r²SCAN+rVV10 gives an unsupported (010) nanosheet comprising 6 cationic layers of orthorhombic Pca21-Hf0.5Zr0.5O2 (polar axis: c, ordering: alternate Hf and Zr planes, adsorbate loading per face: 1 HCl per 27 Å²) (remark: not checked against measurements; the bare film is only metastable) an energy change from the bare film (per HCl taken up, negative if favorable) of -2.230 eV.